WSc2C2 (C2/m, monoclinic) / r²SCAN / net magnetic moment μ: 0.00 Bohr magnetons per atom
BaSr3O4 (Pm-3m) / PBE0 / net magnetic moment μ: 0.00 Bohr magnetons per atom
SnCu2TeS2 (Imm2, orthorhombic) / r²SCAN / net magnetic moment μ: 0.00 Bohr magnetons per atom
Co2FeMn (Fm-3m, cubic) / r²SCAN / net magnetic moment μ: 2.27 Bohr magnetons per atom
MgAlCrS4 (Pnma) / r²SCAN (remark: the magnetic order is undecided) / net magnetic moment μ: 0.43 Bohr magnetons per atom
PbHg2GeP4 (I-4, tetragonal) / r²SCAN / net magnetic moment μ: 0.00 Bohr magnetons per atom
HfZr7 (Immm) / r²SCAN / net magnetic moment μ: 0.00 Bohr magnetons per atom
Ga4HgSb4Te (R3m, rhombohedral) / HSE / net magnetic moment μ: 0.00 Bohr magnetons per atom